r²SCAN gives a-In-Ti-O (In:Ti = 5:1) containing an H_i defect (sample mean, E<sub>F</sub> at the conduction-band edge, referenced to ½H<sub>2</sub>) (remark: a learned potential made the glass; not checked against measurements; single trapped electrons weren't searched, and may be lower in hybrids) an E<sub>f</sub> at the most stable site (q = +1) of -1.19 eV and a minimum formation energy across sites in the -1 charge state, excluding non-hydride configurations at -1 of 0.84 eV.

HSE06 (relaxed in HSE06) predicts that interstitial H in a non-crystalline In-W-Zn mixed oxide (In:W:Zn = 3:1:2 by moles of metal) (155-atom supercell, sample 3, E<sub>F</sub> at the CBM, referenced to ½H<sub>2</sub>) (remark: a learned potential made the glass; not checked against measurements) has an E<sub>f</sub> at the most stable site (q = +1) of -0.77 eV and a minimum formation energy across sites in the -1 charge state, excluding non-hydride configurations at -1 of 0.15 eV.